substitutional B on the P site in freestanding single-layer black phosphorus / dielectric-dependent range-separated hybrid r²SCAN (remark: such values missed their lab check) / (0/-1) acceptor level above the valence band: 1.73 eV / (0/-1) acceptor level below the conduction band: 0.42 eV / vacuum-referenced (0/-1) charge transition level: -4.03 eV